DFT results

(11-20)-oriented SnSi5 surface (P3m1, no. 156), 6.0 Å film, hydrogen-capped / PBE0 / calculated VBM–CBM gap 2.80 eV
CrPS4 (C2/m, no. 12), 2D sheet, 1 layer / DFT-LDA (remark: doubtful: the result may have an error that comes from the set-up or the analysis) / CBM effective mass 0.64 m_e